Simulation summary

α-AlF3, Ru_Al
functional: DD-RSH-CAM
Ru–F nearest-neighbour bond length for charge -1: 2.01 Å
displacement of Ru from the lattice site in charge state -1: 0.01 Å
Ru–F nearest-neighbour bond length for charge -2: 2.23 Å
displacement of Ru from the lattice site in charge state -2: 0.00 Å